- Sn in Al38Ga8In2N48 at +2% strain: VASP (PBEsol, Makov-Payne) depth of E(+/−) -0.0808 eV, correlation energy (U) 0.258 eV, optical ionisation energy (E_opt) 0.998 eV
- tetragonal YOBr in P4/nmm, no. 129: HSE06 hybrid DFT computed band gap E_g 5.69 eV
- orthorhombic ReMn2Os5 in Amm2, no. 38: r2SCAN meta-GGA net spin moment 0.36 μB/atom
- tetragonal SrGa4 in I4/mmm, no. 139: r2SCAN meta-GGA formation energy -0.48 eV/atom
- rhombohedral ThZrIr2Sb2 in R3m, no. 160: HSE06 hybrid DFT computed smallest direct gap 1.37 eV
- Si: the Si(001) surface with 2 Cl and 1 Si added, structure 87a110: our DFT code (PBEsol) net change in energy since the start -0.32 eV
- defect chalcopyrite CdAl2Te4 in I-4, (100) surface: HSE06, with the vacuum from r²SCAN+rVV10 depth of the HSE06 conduction band edge below the vacuum level at the most stable surface 3.92 eV
- hexagonal RaO in P6_3/mmc, no. 194: r2SCAN meta-GGA V/N 22.7 Å³ per atom